With HSE06, we obtain for Al4Ti2C5 [R-3m, no. 166] a calculated E_g of 0.00 eV.
Calculations on PtLi2Si3 [P63/mmc, no. 194] with r2SCAN yield a G-modulus of 68 GPa and a Young's modulus E of 170 GPa.
With r2SCAN, we obtain for a (110)-oriented surface of Al9Ir3La2 [Cmcm, no. 63] an E_surf of 1.65 J/m^2.
With r2SCAN, we obtain for the (0001) surface of CoIr4 [P63/mmc] (slab: large) a H2O adsorption energy using the regularized-restored SCAN (r²SCAN) functional of -0.49 eV.